Simulation summary

Q: What does PBEsol+DMFT give for substitutional zinc on the cobalt site (ZnCo) (next to 11 Co and 1 Si) in Co₈Si [I4/mmm] (site fraction 1/24)?
A: The largest screened d-shell local moment in the paramagnetic phase is 0.695 μB and the largest instantaneous d-shell magnetic moment is 1.585 μB.